Calculated properties

* a-InGaZnO4 cooled at a rate of 270 × 10¹² K/s, Ga atom (bonded to 4 O; 3.41 Å from the defect) at an O vacancy (charge 0; the missing O was bonded to 1 In, 1 Ga and 2 Zn; nearest metals Ga at 1.7 Å, In at 1.8 Å, Zn at 2.5 Å, Zn at 2.6 Å and Ga at 3.4 Å): r²SCAN (remark: not checked against measurements; a learned potential made the glass; with the core hole its sign may differ) ΔEB(Ga 1s, initial state) with respect to the pristine-film Ga average 0.46 eV, Ga 1s binding energy shift without final-state effects, relative to the same atom in the absence of the defect -0.05 eV